Relaxed structures from a DFT study of atomic Rh adsorbed on Si-terminated MnP-type RhSi(011) (axes b < a < c) precovered with 7.6 Cl per nm²

They can include metastable forms and reference structures, such as a clean host or a free molecule. Learned potentials proposed many of the starting structures, and made any amorphous part.

A slab (Cl12Rh49Si48), relaxed in rev-vdW-DF2 with the first 48 atoms held:
109
Lattice="13.2151 0 0 -5.5688 11.9845 0 0 0 22.5" pbc="T T F"
Si 12.645 1.027 6
Si 5.431 1.414 6
Si 7.949 4.023 6
Si 0.735 4.41 6
Si 3.253 7.019 6
Si 9.255 7.406 6
Si -1.443 10.016 6
Si 4.559 10.403 6
Rh 10.353 0.718 6.726
Rh 1.421 2.201 6.726
Rh 5.657 3.714 6.726
Rh 9.94 5.197 6.726
Rh 0.961 6.71 6.726
Rh 5.244 8.194 6.726
Rh -3.735 9.707 6.726
Rh 0.548 11.19 6.726
Rh 3.475 0.243 6.992
Rh 7.711 1.756 6.992
Rh -1.221 3.239 6.992
Rh 3.015 4.752 6.992
Rh 7.298 6.235 6.992
Rh -1.681 7.748 6.992
Rh 2.602 9.231 6.992
Rh 6.838 10.744 6.992
Si 3.701 2.543 7.718
Si 9.702 2.93 7.718
Si -0.995 5.539 7.718
Si 5.006 5.926 7.718
Si 7.524 8.535 7.718
Si 0.31 8.922 7.718
Si 2.828 11.531 7.718
Si -4.386 11.918 7.718
Si 0.161 2.173 8.795
Si 6.162 2.559 8.795
Si 8.68 5.169 8.795
Si 1.466 5.556 8.795
Si 3.984 8.165 8.795
Si -3.23 8.552 8.795
Si -0.712 11.161 8.795
Si 5.289 11.548 8.795
Rh 6.848 0.35 9.521
Rh 11.084 1.863 9.521
Rh 2.152 3.346 9.521
Rh 6.388 4.859 9.521
Rh -2.544 6.343 9.521
Rh 1.692 7.856 9.521
Rh 5.975 9.339 9.521
Rh -3.004 10.852 9.521
Rh 4.239 1.4 9.708
Rh 8.439 2.93 9.706
Rh 3.74 5.924 9.734
Rh 8.052 7.393 9.718
Rh -0.949 8.927 9.714
Rh 3.367 10.391 9.748
Rh -0.455 4.409 9.806
Rh 7.569 11.923 9.793
Si 9.126 0.706 10.483
Si 1.945 1.089 10.476
Si 4.412 3.72 10.5
Si 10.467 4.068 10.506
Si -0.255 6.721 10.521
Si 5.728 7.074 10.536
Si 8.231 9.705 10.506
Si 1.096 10.05 10.507
Si 11.648 0.819 11.617
Si 0.992 3.433 11.642
Si 2.311 6.798 11.595
Si 4.764 9.407 11.636
Si 5.662 0.457 11.691
Si 6.974 3.816 11.674
Si 9.492 6.444 11.677
Si -2.421 9.821 11.678
Rh 3.318 0.202 12.168
Rh 7.726 1.587 12.156
Rh 7.163 6.172 12.175
Rh -1.651 7.584 12.188
Rh -1.365 3.093 12.35
Rh 3.042 4.577 12.28
Rh 2.47 9.186 12.279
Rh 6.787 10.579 12.332
Rh 5.029 2.631 12.437
Rh 9.228 4.157 12.427
Rh 8.851 8.633 12.436
Rh -0.181 10.183 12.419
Rh 0.712 1.18 12.514
Rh 0.29 5.514 12.521
Rh 4.153 11.639 12.55
Rh 4.61 7.211 12.67
Si 9.794 1.986 13.331
Si 2.797 2.288 13.318
Si 5.312 4.932 13.31
Si -2.028 5.379 13.291
Si 6.679 8.238 13.348
Si -4.114 10.961 13.279
Si 1.841 11.353 13.291
Si 0.189 8.164 13.616
Rh 2.059 6.921 13.889
Cl -0.519 2.072 14.422
Cl 5.524 10.871 14.431
Cl 1.034 5.06 14.862
Cl 3.835 7.734 15.086
Cl 5.748 4.613 15.309
Cl -2.442 5.569 15.309
Cl -3.766 10.793 15.308
Cl 1.526 11.604 15.32
Cl 2.932 2.241 15.38
Cl 9.55 2.172 15.375
Cl 7.173 8.071 15.357
Cl -0.489 8.688 15.513

A slab (Cl12Rh49Si48), relaxed in rev-vdW-DF2 with the first 48 atoms held:
109
Lattice="13.2151 0 0 -5.5688 11.9845 0 0 0 22.5" pbc="T T F"
Si 12.645 1.027 6
Si 5.431 1.414 6
Si 7.949 4.023 6
Si 0.735 4.41 6
Si 3.253 7.019 6
Si 9.255 7.406 6
Si -1.443 10.016 6
Si 4.559 10.403 6
Rh 10.353 0.718 6.726
Rh 1.421 2.201 6.726
Rh 5.657 3.714 6.726
Rh 9.94 5.197 6.726
Rh 0.961 6.71 6.726
Rh 5.244 8.194 6.726
Rh -3.735 9.707 6.726
Rh 0.548 11.19 6.726
Rh 3.475 0.243 6.992
Rh 7.711 1.756 6.992
Rh -1.221 3.239 6.992
Rh 3.015 4.752 6.992
Rh 7.298 6.235 6.992
Rh -1.681 7.748 6.992
Rh 2.602 9.231 6.992
Rh 6.838 10.744 6.992
Si 3.701 2.543 7.718
Si 9.702 2.93 7.718
Si -0.995 5.539 7.718
Si 5.006 5.926 7.718
Si 7.524 8.535 7.718
Si 0.31 8.922 7.718
Si 2.828 11.531 7.718
Si -4.386 11.918 7.718
Si 0.161 2.173 8.795
Si 6.162 2.559 8.795
Si 8.68 5.169 8.795
Si 1.466 5.556 8.795
Si 3.984 8.165 8.795
Si -3.23 8.552 8.795
Si -0.712 11.161 8.795
Si 5.289 11.548 8.795
Rh 6.848 0.35 9.521
Rh 11.084 1.863 9.521
Rh 2.152 3.346 9.521
Rh 6.388 4.859 9.521
Rh -2.544 6.343 9.521
Rh 1.692 7.856 9.521
Rh 5.975 9.339 9.521
Rh -3.004 10.852 9.521
Rh 4.233 1.398 9.709
Rh 8.438 2.929 9.712
Rh -0.451 4.402 9.748
Rh 8.06 7.386 9.7
Rh -0.951 8.917 9.704
Rh 3.745 5.93 9.799
Rh 3.364 10.392 9.8
Rh 7.566 11.93 9.774
Si 9.131 0.719 10.517
Si 1.935 1.09 10.495
Si 4.408 3.708 10.509
Si 10.475 4.06 10.488
Si -0.266 6.698 10.474
Si 5.769 7.079 10.461
Si 8.245 9.711 10.467
Si 1.074 10.059 10.51
Si 0.936 3.382 11.645
Si 2.244 6.804 11.616
Si 5.661 0.439 11.681
Si 11.654 0.833 11.677
Si 6.959 3.808 11.691
Si 9.478 6.404 11.681
Si 4.789 9.466 11.656
Si -2.391 9.783 11.659
Rh -1.675 7.559 12.149
Rh 3.332 0.156 12.154
Rh 7.719 1.596 12.188
Rh 7.132 6.168 12.16
Rh -1.398 3.173 12.258
Rh 2.944 4.57 12.33
Rh 2.472 9.103 12.345
Rh 6.845 10.564 12.302
Rh 5 2.624 12.441
Rh 9.212 4.16 12.419
Rh 8.855 8.597 12.387
Rh -0.157 10.134 12.441
Rh 0.719 1.143 12.548
Rh 0.317 5.628 12.53
Rh 4.516 7.148 12.488
Rh 4.146 11.629 12.576
Si 6.599 8.269 13.163
Si -4.072 10.892 13.204
Si 9.849 2.014 13.314
Si 2.792 2.204 13.326
Si 5.257 4.952 13.275
Si -1.995 5.349 13.288
Si 0.394 7.958 13.325
Si 1.808 11.367 13.279
Cl 1.65 4.849 14.425
Cl 3.302 8.031 14.412
Cl -0.35 1.187 14.842
Cl 4.76 11.072 14.941
Rh 7.019 10.89 15.016
Cl 9.58 2.327 15.349
Cl 5.604 4.832 15.318
Cl -2.357 5.628 15.309
Cl 6.72 8.553 15.325
Cl -3.814 10.635 15.349
Cl 1.404 11.61 15.301
Cl 3.136 2.057 15.37
Cl 0.16 8.153 15.375

A slab (Cl12Rh49Si48), relaxed in rev-vdW-DF2 with the first 48 atoms held:
109
Lattice="13.2151 0 0 -5.5688 11.9845 0 0 0 22.5" pbc="T T F"
Si 12.645 1.027 6
Si 5.431 1.414 6
Si 7.949 4.023 6
Si 0.735 4.41 6
Si 3.253 7.019 6
Si 9.255 7.406 6
Si -1.443 10.016 6
Si 4.559 10.403 6
Rh 10.353 0.718 6.726
Rh 1.421 2.201 6.726
Rh 5.657 3.714 6.726
Rh 9.94 5.197 6.726
Rh 0.961 6.71 6.726
Rh 5.244 8.194 6.726
Rh -3.735 9.707 6.726
Rh 0.548 11.19 6.726
Rh 3.475 0.243 6.992
Rh 7.711 1.756 6.992
Rh -1.221 3.239 6.992
Rh 3.015 4.752 6.992
Rh 7.298 6.235 6.992
Rh -1.681 7.748 6.992
Rh 2.602 9.231 6.992
Rh 6.838 10.744 6.992
Si 3.701 2.543 7.718
Si 9.702 2.93 7.718
Si -0.995 5.539 7.718
Si 5.006 5.926 7.718
Si 7.524 8.535 7.718
Si 0.31 8.922 7.718
Si 2.828 11.531 7.718
Si -4.386 11.918 7.718
Si 0.161 2.173 8.795
Si 6.162 2.559 8.795
Si 8.68 5.169 8.795
Si 1.466 5.556 8.795
Si 3.984 8.165 8.795
Si -3.23 8.552 8.795
Si -0.712 11.161 8.795
Si 5.289 11.548 8.795
Rh 6.848 0.35 9.521
Rh 11.084 1.863 9.521
Rh 2.152 3.346 9.521
Rh 6.388 4.859 9.521
Rh -2.544 6.343 9.521
Rh 1.692 7.856 9.521
Rh 5.975 9.339 9.521
Rh -3.004 10.852 9.521
Rh 4.225 1.392 9.749
Rh 8.433 2.936 9.712
Rh 3.734 5.931 9.728
Rh 8.055 7.393 9.715
Rh -0.448 4.413 9.751
Rh -0.924 8.946 9.757
Rh 3.359 10.389 9.788
Rh 7.563 11.909 9.752
Si 9.117 0.737 10.479
Si 1.939 1.075 10.495
Si 4.402 3.724 10.495
Si 10.475 4.067 10.483
Si -0.262 6.713 10.518
Si 5.749 7.064 10.483
Si 8.232 9.702 10.495
Si 1.103 10.046 10.571
Si 5.701 0.473 11.638
Si 2.24 6.79 11.614
Si 4.765 9.404 11.61
Si -2.434 9.768 11.64
Si 11.668 0.887 11.654
Si 0.942 3.419 11.667
Si 6.95 3.805 11.694
Si 9.462 6.432 11.683
Rh 7.74 1.599 12.203
Rh 3.011 4.583 12.241
Rh 7.134 6.158 12.162
Rh -1.698 7.553 12.193
Rh 3.362 0.141 12.258
Rh -1.402 3.181 12.252
Rh 6.771 10.598 12.256
Rh 0.719 1.157 12.45
Rh 4.999 2.624 12.438
Rh 9.2 4.154 12.401
Rh 2.534 9.176 12.389
Rh 0.255 5.509 12.513
Rh 4.563 7.174 12.516
Rh 8.819 8.637 12.452
Rh -0.19 10.182 12.514
Rh 4.164 11.63 12.474
Si 9.904 2.005 13.288
Si 2.721 2.323 13.276
Si 5.248 4.935 13.282
Si -2.069 5.352 13.299
Si 6.612 8.212 13.31
Si -4.225 10.929 13.273
Si 1.89 11.402 13.31
Si -0.034 8.142 13.763
Rh 1.919 6.987 13.909
Cl 5.587 10.995 14.368
Cl -1.319 11.308 14.364
Cl 3.378 8.55 14.727
Cl 1.02 5.06 14.842
Cl 2.721 2.28 15.345
Cl 5.526 4.724 15.325
Cl -2.521 5.517 15.312
Cl -4.344 10.976 15.339
Cl 10.049 2.051 15.35
Cl 6.867 8.073 15.36
Cl 1.82 11.615 15.368
Cl -0.509 8.357 15.773

A slab (Cl12Rh49Si48), relaxed in rev-vdW-DF2 with the first 48 atoms held:
109
Lattice="13.2151 0 0 -5.5688 11.9845 0 0 0 22.5" pbc="T T F"
Si 12.645 1.027 6
Si 5.431 1.414 6
Si 7.949 4.023 6
Si 0.735 4.41 6
Si 3.253 7.019 6
Si 9.255 7.406 6
Si -1.443 10.016 6
Si 4.559 10.403 6
Rh 10.353 0.718 6.726
Rh 1.421 2.201 6.726
Rh 5.657 3.714 6.726
Rh 9.94 5.197 6.726
Rh 0.961 6.71 6.726
Rh 5.244 8.194 6.726
Rh -3.735 9.707 6.726
Rh 0.548 11.19 6.726
Rh 3.475 0.243 6.992
Rh 7.711 1.756 6.992
Rh -1.221 3.239 6.992
Rh 3.015 4.752 6.992
Rh 7.298 6.235 6.992
Rh -1.681 7.748 6.992
Rh 2.602 9.231 6.992
Rh 6.838 10.744 6.992
Si 3.701 2.543 7.718
Si 9.702 2.93 7.718
Si -0.995 5.539 7.718
Si 5.006 5.926 7.718
Si 7.524 8.535 7.718
Si 0.31 8.922 7.718
Si 2.828 11.531 7.718
Si -4.386 11.918 7.718
Si 0.161 2.173 8.795
Si 6.162 2.559 8.795
Si 8.68 5.169 8.795
Si 1.466 5.556 8.795
Si 3.984 8.165 8.795
Si -3.23 8.552 8.795
Si -0.712 11.161 8.795
Si 5.289 11.548 8.795
Rh 6.848 0.35 9.521
Rh 11.084 1.863 9.521
Rh 2.152 3.346 9.521
Rh 6.388 4.859 9.521
Rh -2.544 6.343 9.521
Rh 1.692 7.856 9.521
Rh 5.975 9.339 9.521
Rh -3.004 10.852 9.521
Rh 4.228 1.393 9.746
Rh 8.437 2.934 9.72
Rh 3.738 5.925 9.728
Rh 8.053 7.393 9.719
Rh -0.443 4.421 9.76
Rh -0.931 8.944 9.751
Rh 3.364 10.394 9.75
Rh 7.562 11.911 9.752
Si 9.126 0.726 10.486
Si 1.938 1.078 10.492
Si 4.41 3.722 10.494
Si 10.483 4.063 10.49
Si -0.264 6.719 10.528
Si 5.728 7.067 10.533
Si 8.231 9.701 10.486
Si 1.095 10.061 10.523
Si 5.71 0.469 11.646
Si 2.283 6.787 11.592
Si 4.727 9.371 11.616
Si -2.428 9.776 11.639
Si 11.665 0.873 11.663
Si 0.951 3.429 11.674
Si 6.966 3.796 11.685
Si 9.485 6.433 11.677
Rh 7.753 1.58 12.217
Rh 7.152 6.161 12.171
Rh -1.666 7.566 12.216
Rh 6.771 10.573 12.239
Rh 3.359 0.15 12.253
Rh -1.39 3.179 12.264
Rh 3.029 4.578 12.253
Rh 2.449 9.163 12.265
Rh 0.72 1.165 12.448
Rh 5.011 2.62 12.434
Rh 9.211 4.151 12.409
Rh 8.842 8.642 12.442
Rh 0.276 5.523 12.532
Rh -0.197 10.187 12.489
Rh 4.164 11.587 12.474
Rh 4.592 7.196 12.67
Si 9.917 1.987 13.29
Si 2.731 2.327 13.283
Si 5.298 4.918 13.305
Si -2.05 5.357 13.297
Si 6.663 8.22 13.336
Si -4.234 10.943 13.266
Si 1.919 11.33 13.315
Si 0.146 8.148 13.687
Rh 2.052 6.904 13.889
Cl 5.521 10.802 14.359
Cl -1.32 11.29 14.356
Cl 0.952 5.062 14.87
Cl 3.852 7.66 15.091
Cl 10.108 1.988 15.348
Cl 2.744 2.306 15.35
Cl 5.715 4.566 15.304
Cl -2.529 5.546 15.302
Cl 7.188 8.018 15.334
Cl -4.38 11.066 15.327
Cl 1.875 11.464 15.378
Cl -0.32 8.371 15.703

A slab (Cl12Rh48Si48), relaxed in rev-vdW-DF2 with the first 48 atoms held:
108
Lattice="13.2151 0 0 -5.5688 11.9845 0 0 0 22.5" pbc="T T F"
Si 12.645 1.027 6
Si 5.431 1.414 6
Si 7.949 4.023 6
Si 0.735 4.41 6
Si 3.253 7.019 6
Si 9.255 7.406 6
Si -1.443 10.016 6
Si 4.559 10.403 6
Rh 10.353 0.718 6.726
Rh 1.421 2.201 6.726
Rh 5.657 3.714 6.726
Rh 9.94 5.197 6.726
Rh 0.961 6.71 6.726
Rh 5.244 8.194 6.726
Rh -3.735 9.707 6.726
Rh 0.548 11.19 6.726
Rh 3.475 0.243 6.992
Rh 7.711 1.756 6.992
Rh -1.221 3.239 6.992
Rh 3.015 4.752 6.992
Rh 7.298 6.235 6.992
Rh -1.681 7.748 6.992
Rh 2.602 9.231 6.992
Rh 6.838 10.744 6.992
Si 3.701 2.543 7.718
Si 9.702 2.93 7.718
Si -0.995 5.539 7.718
Si 5.006 5.926 7.718
Si 7.524 8.535 7.718
Si 0.31 8.922 7.718
Si 2.828 11.531 7.718
Si -4.386 11.918 7.718
Si 0.161 2.173 8.795
Si 6.162 2.559 8.795
Si 8.68 5.169 8.795
Si 1.466 5.556 8.795
Si 3.984 8.165 8.795
Si -3.23 8.552 8.795
Si -0.712 11.161 8.795
Si 5.289 11.548 8.795
Rh 6.848 0.35 9.521
Rh 11.084 1.863 9.521
Rh 2.152 3.346 9.521
Rh 6.388 4.859 9.521
Rh -2.544 6.343 9.521
Rh 1.692 7.856 9.521
Rh 5.975 9.339 9.521
Rh -3.004 10.852 9.521
Rh 4.237 1.399 9.706
Rh 8.439 2.934 9.706
Rh 8.06 7.392 9.706
Rh -0.953 8.926 9.707
Rh -0.459 4.401 9.802
Rh 3.747 5.932 9.8
Rh 3.364 10.393 9.802
Rh 7.571 11.925 9.802
Si 9.116 0.728 10.478
Si 1.952 1.083 10.478
Si 4.414 3.713 10.511
Si 10.463 4.069 10.512
Si -0.276 6.721 10.479
Si 5.774 7.076 10.478
Si 8.237 9.706 10.512
Si 1.071 10.062 10.512
Si 11.653 0.83 11.619
Si 0.974 3.428 11.619
Si 2.262 6.822 11.619
Si 4.798 9.419 11.62
Si 5.652 0.435 11.692
Si 6.968 3.811 11.692
Si 9.475 6.426 11.691
Si -2.424 9.803 11.692
Rh 3.321 0.168 12.159
Rh 7.709 1.585 12.159
Rh 7.144 6.16 12.159
Rh -1.683 7.577 12.161
Rh 6.781 10.587 12.349
Rh 5.005 2.626 12.439
Rh -1.338 3.12 12.35
Rh 9.228 4.148 12.439
Rh 2.957 4.595 12.35
Rh 8.829 8.618 12.439
Rh 2.485 9.113 12.35
Rh -0.163 10.14 12.44
Rh 0.72 1.172 12.517
Rh 0.323 5.642 12.519
Rh 4.543 7.164 12.517
Rh 4.146 11.632 12.517
Si 9.789 1.98 13.321
Si 2.803 2.221 13.322
Si 5.271 4.947 13.284
Si -1.995 5.366 13.284
Si 0.397 7.972 13.322
Si 6.627 8.212 13.323
Si -4.12 10.939 13.284
Si 1.829 11.36 13.284
Cl -0.467 2.142 14.427
Cl 1.704 4.971 14.427
Cl 3.351 8.131 14.426
Cl 5.526 10.963 14.426
Cl 5.601 4.716 15.312
Cl -2.346 5.572 15.311
Cl -3.791 10.709 15.312
Cl 1.48 11.564 15.312
Cl 3.044 2.094 15.371
Cl 9.575 2.143 15.37
Cl 0.176 8.141 15.37
Cl 6.864 8.087 15.373
